At the revPBE level, Rb₃Ag₂AuC₆N₆ (space group P1̄) shows an energy of mixing from RbAuC2N2 and RbAgC2N2 in the R-3 structure of -0.645 meV/atom.